First-principles data

| Compound | Symmetry | Method | Remark | Result |
|---|---|---|---|---|
| LaFeC₂ | Cc | r2SCAN | - | elastic tensor component C46 4.1 GPa |
| ScCu6Zn6 | Immm | r2SCAN | - | elastic tensor component C44 30.6 GPa; elastic tensor component C55 42.2 GPa; elastic tensor component C66 28.1 GPa |
| Ca2Co2Rh2IrB4 | Fmmm | r2SCAN | - | elastic tensor component C11 336 GPa; elastic tensor component C12 107 GPa; elastic tensor component C13 113 GPa; elastic tensor component C22 258 GPa; elastic tensor component C23 146 GPa; elastic tensor component C33 342 GPa |
| YPd₇Si₂ | I4/mmm | r2SCAN | - | elastic tensor component C11 224 GPa; elastic tensor component C12 152 GPa; elastic tensor component C13 106 GPa; elastic tensor component C33 248 GPa; elastic tensor component C44 37.4 GPa; elastic tensor component C66 93.4 GPa |
| HfTa₅B₄ | P4/m | r2SCAN | - | elastic tensor component C16 -2.5 GPa |
| Sr4P2O | Cmce | r2SCAN+rVV10 | - | elastic tensor component C11 102 GPa; elastic tensor component C12 26.1 GPa; elastic tensor component C13 39.3 GPa; elastic tensor component C22 101 GPa; elastic tensor component C23 43.0 GPa; elastic tensor component C33 69.4 GPa |
| Sc2Rh3Zn | P-3m1 | r2SCAN | - | elastic tensor component C11 253 GPa; elastic tensor component C12 119 GPa; elastic tensor component C13 111 GPa; elastic tensor component C33 261 GPa; elastic tensor component C44 63.9 GPa; elastic tensor component C14 -2.9 GPa |
| CaScMg | P4/nmm | r2SCAN | - | elastic tensor component C11 53.7 GPa; elastic tensor component C12 21.5 GPa; elastic tensor component C13 21.0 GPa; elastic tensor component C33 52.5 GPa; elastic tensor component C44 26.2 GPa; elastic tensor component C66 37.0 GPa |
| Ba8In6O17 | C2/m | r2SCAN | - | elastic tensor component C11 131 GPa; elastic tensor component C12 78.1 GPa; elastic tensor component C13 52.0 GPa; elastic tensor component C22 155 GPa; elastic tensor component C23 73.4 GPa; elastic tensor component C33 121 GPa |
| BeP₂ | C2/c | r2SCAN | - | elastic tensor component C44 91.0 GPa; elastic tensor component C55 91.0 GPa; elastic tensor component C66 92.4 GPa; elastic tensor component C15 0.2 GPa; elastic tensor component C25 -0.4 GPa; elastic tensor component C35 -0.2 GPa |
| La₄IrPd | P2₁/m | r2SCAN | elastically unstable | elastic tensor component C44 16.8 GPa; elastic tensor component C55 21.6 GPa; elastic tensor component C66 -3.8 GPa; elastic tensor component C15 -10.1 GPa; elastic tensor component C25 -1.7 GPa; elastic tensor component C35 -0.8 GPa |
| Ti₈C₃O₃N | R3̄m | r2SCAN | - | elastic tensor component C11 402 GPa; elastic tensor component C12 140 GPa; elastic tensor component C13 140 GPa; elastic tensor component C33 355 GPa; elastic tensor component C44 131 GPa; elastic tensor component C14 -9.2 GPa |
| Ba₃WO₆ | P1̄ | r2SCAN | - | elastic tensor component C45 -1.3 GPa; elastic tensor component C46 -8.5 GPa; elastic tensor component C56 -5.3 GPa |
| Ho₃ReO₇ | C222₁ | r2SCAN | - | elastic tensor component C44 99.3 GPa; elastic tensor component C55 86.0 GPa; elastic tensor component C66 70.8 GPa |
| Ba₂ZrNbO₆ | Fm3̄m | r2SCAN | - | elastic tensor component C11 333 GPa; elastic tensor component C12 93.9 GPa; elastic tensor component C44 82.5 GPa |
| Nb₂V₃Mo₆ | C2/m | r2SCAN | - | elastic tensor component C11 329 GPa; elastic tensor component C12 166 GPa; elastic tensor component C13 199 GPa; elastic tensor component C22 341 GPa; elastic tensor component C23 194 GPa; elastic tensor component C33 301 GPa |
| La2NiZn3 | Pmm2 | r2SCAN | elastically unstable | elastic tensor component C44 -0.5 GPa; elastic tensor component C55 8.8 GPa; elastic tensor component C66 10.6 GPa |
| YMoF₆ | R3̄ | r2SCAN+U | - | elastic tensor component C11 24.1 GPa; elastic tensor component C12 -17.2 GPa; elastic tensor component C13 6.9 GPa; elastic tensor component C33 36.5 GPa; elastic tensor component C44 23.3 GPa; elastic tensor component C14 -13.7 GPa |
| LaPtIn₂ | Cmcm | r2SCAN | - | elastic tensor component C11 140 GPa; elastic tensor component C12 70.2 GPa; elastic tensor component C13 89.6 GPa; elastic tensor component C22 112 GPa; elastic tensor component C23 54.9 GPa; elastic tensor component C33 109 GPa |
| NiP₂O₇ | P1̄ | r2SCAN+U | - | elastic tensor component C44 33.1 GPa; elastic tensor component C55 24.5 GPa; elastic tensor component C66 15.6 GPa; elastic tensor component C14 1.0 GPa; elastic tensor component C15 -1.4 GPa; elastic tensor component C16 -2.9 GPa |
| Ta₅NbW₆ | Immm | r2SCAN | - | elastic tensor component C44 63.1 GPa; elastic tensor component C55 90.5 GPa; elastic tensor component C66 62.7 GPa |
| In₂SnSe₄ | C2/m | r2SCAN+rVV10 | - | elastic tensor component C46 -5.7 GPa |
| BiCoO(PO4) | P21/c | r2SCAN+U | - | elastic tensor component C11 133 GPa; elastic tensor component C12 47.6 GPa; elastic tensor component C13 62.2 GPa; elastic tensor component C22 174 GPa; elastic tensor component C23 68.4 GPa; elastic tensor component C33 148 GPa |
| Ca₂AgSi₃ | Fddd | r2SCAN | - | elastic tensor component C11 187 GPa; elastic tensor component C12 50.3 GPa; elastic tensor component C13 23.0 GPa; elastic tensor component C22 188 GPa; elastic tensor component C23 22.4 GPa; elastic tensor component C33 91.0 GPa |
| Pd₃Sn₄ | C2/m | r2SCAN | - | elastic tensor component C44 46.4 GPa; elastic tensor component C55 32.9 GPa; elastic tensor component C66 33.9 GPa; elastic tensor component C15 -13.1 GPa; elastic tensor component C25 -0.1 GPa; elastic tensor component C35 -4.5 GPa |
| Zr₆CuSb₂ | P6̄2m | r2SCAN | - | elastic tensor component C11 213 GPa; elastic tensor component C12 80.5 GPa; elastic tensor component C13 80.0 GPa; elastic tensor component C33 167 GPa; elastic tensor component C44 77.1 GPa |
| HfPd₄Al₃ | R3̄m | r2SCAN | - | elastic tensor component C11 233 GPa; elastic tensor component C12 135 GPa; elastic tensor component C13 138 GPa; elastic tensor component C33 219 GPa; elastic tensor component C44 40.2 GPa; elastic tensor component C14 -27.2 GPa |
| Sc₂MgNi₃ | P4/mmm | r2SCAN | - | elastic tensor component C11 153 GPa; elastic tensor component C12 86.8 GPa; elastic tensor component C13 80.7 GPa; elastic tensor component C33 150 GPa; elastic tensor component C44 52.1 GPa; elastic tensor component C66 62.5 GPa |
| NdCuSe₂ | P2₁/c | r2SCAN | - | elastic tensor component C44 38.1 GPa; elastic tensor component C55 30.4 GPa; elastic tensor component C66 43.6 GPa; elastic tensor component C15 4.2 GPa; elastic tensor component C25 -1.4 GPa; elastic tensor component C35 -4.2 GPa |
| V₆FeGa | Pm3̄ | r2SCAN | - | elastic tensor component C11 335 GPa; elastic tensor component C12 93.5 GPa; elastic tensor component C44 78.4 GPa |
| SrMoF7 | P21 | r2SCAN+U | - | elastic tensor component C44 29.7 GPa; elastic tensor component C55 31.9 GPa; elastic tensor component C66 29.9 GPa; elastic tensor component C15 5.2 GPa; elastic tensor component C25 -4.5 GPa; elastic tensor component C35 12.5 GPa |
| Ca₂LaGe₄ | Immm | r2SCAN | - | elastic tensor component C44 35.6 GPa; elastic tensor component C55 28.2 GPa; elastic tensor component C66 56.0 GPa |